Calculated properties

With DFT-r2SCAN, we obtain for orthorhombic Au<sub>2</sub>GaPb<sub>2</sub> (No. 36) (uniaxial [100] strain of -2.25%, laterally clamped) a density of states within about 0.2 eV of the Fermi energy of 0.278 states/eV per atom, a strain energy of 3.846 meV/atom and a σ (uniaxial, tension positive) of -2.216 GPa. Calculations on VPd7 (I4/mmm) with DFT-r2SCAN yield a density of states within about 0.2 eV of the Fermi energy of 0.897 states/eV per atom. Calculations on orthorhombic PdAg<sub>2</sub>S (No. 63) with optPBE-vdW yield a density of states within about 0.2 eV of the Fermi energy of 0.128 states/eV per atom. With rSCAN, we obtain for monoclinic Ti<sub>2</sub>WAl<sub>2</sub> (No. 12) ((001) in-plane biaxial strain of +2.4%) a density of states within about 0.2 eV of the Fermi energy of 0.736 states/eV per atom.